First-principles data

r2SCAN+rVV10 gives NaYTe2 in R-3m an electron density of states mass of 1.3 m_e, an effective density of conduction states at 300 K of 3.7e+19 per cm³, a distance to the next conduction band of 1.98 eV, a hole mass of 0.54 m_e, a hole density of states mass of 1.1 m_e and an effective density of valence states at 300 K of 2.9e+19 per cm³.

DFT-r2SCAN predicts that FeIn2S4 in Fd-3m has an electron density of states mass of 1.3 m_e, an effective density of conduction states at 300 K of 3.7e+19 per cm³, a distance to the next conduction band of its spin of 0.08 eV, a hole mass of 1.4 m_e, a hole density of states mass of 1.8 m_e and an effective density of valence states at 300 K of 6.1e+19 per cm³.

r2SCAN+rVV10 predicts that C18H32MnN2O8P2 in P-1 has an electron density of states mass of 8.3 m_e, an effective density of conduction states at 300 K of 6e+20 per cm³, a distance to the next conduction band of its spin of 1.09 eV, a distance to the conduction bottom of the other spin of 0.02 eV, a hole mass of 41 m_e and a hole density of states mass of 9.4 m_e.

DFT-r2SCAN predicts that zinc(II) sulfide (ZnS) in P3m1 has an electron density of states mass of 0.20 m_e, an effective density of conduction states at 300 K of 2.3e+18 per cm³, a distance to the next conduction band of 0.02 eV, a hole mass of 1.4 m_e, a hole density of states mass of 1.9 m_e and an effective density of valence states at 300 K of 6.6e+19 per cm³. Measurements on ZnS (phase not stated) find a hole mass of 0.58 m_e (300 K, zincblende and wurtzite not distinguished).